Computed values

* RhPb2 (I4/mcm, No. 140): PBEsol unit-cell edge length a 6.675 angstrom, c lattice constant 5.824 angstrom, mass density 13.24 g/cm³, mean NN distance 2.886 angstrom, minimum interatomic distance 2.886 angstrom [expt.: a = 6.65, c = 5.85 Å (CuAl2 type (C16))]
* Zr6CN5 (P2/m), O substituting for N (site 3 of 3), 1 in 10: LDA D(E) averaged from about 0.4 eV below to about 0.4 eV above EF 0.308 states/eV per atom